{"compound": "SrAg2SeTe", "space_group": "P3m1", "system": "(11-20) surface, 9.0 Å film", "method": "MS0", "computed smallest valence-to-conduction band gap at the same k-point [eV]": 1.257}
{"compound": "yttrium copper sulfide (YCuS₂)", "space_group": "P3m1", "system": "(11-20) slab, film 3.9 angstroms in thickness", "method": "HSE06 hybrid DFT", "computed smallest valence-to-conduction band gap at the same k-point [eV]": 3.153}